First-principles data

Crystal  Space group  Theory  Result
Nb6W intermetallic  R-3, No. 148  DFT (r2SCAN)  calculated band gap 0.00 eV
Sc2RhGa3 intermetallic  P6_3/mmc, No. 194  DFT (r2SCAN)  formation energy -0.81 eV/atom
cesium aluminum antimonide Cs6AlSb3  P2_1/m, No. 11  r2SCAN+rVV10  electron density of states mass 0.55 m_e; effective density of conduction states at 300 K 1e+19 per cm³; distance to the next conduction band 0.11 eV; hole mass 1.5 m_e; hole density of states mass 1.2 m_e; effective density of valence states at 300 K 3.5e+19 per cm³
Ag4ZnIn7 intermetallic  P-3m1, No. 164  DFT (r2SCAN)  mean Bader basin volume (Ag) 21.0 Å³; mean Bader basin volume (Zn) 18.2 Å³; mean Bader basin volume (In) 22.4 Å³